Computed values

When La5NS4 in I4/mmm is calculated with r2SCAN+SOC, the near-Fermi-level density of states (DOS, window half-width ≈ 0.2 eV) is 0.444 states/eV per atom.

We ran PBEsol on FePt2 in I4/mmm and found that its magnetization M is 1.19 Bohr magnetons per atom.

We ran PET-OMAD-S (machine-learned potential) on Lu_Y in MgYPt2P2 in P63/mmc (1 in every 6 substituted) and found that its substitution energy is 0.59 eV.

When neutral Se_Te in ZrPtSe2Te2 in P-3m1 (24-atom host supercell) is calculated with LDA, the near-Fermi-level density of states (DOS, window half-width ≈ 0.4 eV) is 0.320 states/eV per atom.